Computed values

## NaRhAs (P2_13)
rev-vdW-DF2 results
density of states N(E) averaged over approximately E_F ± 0.4 eV: 0.594 states/eV per atom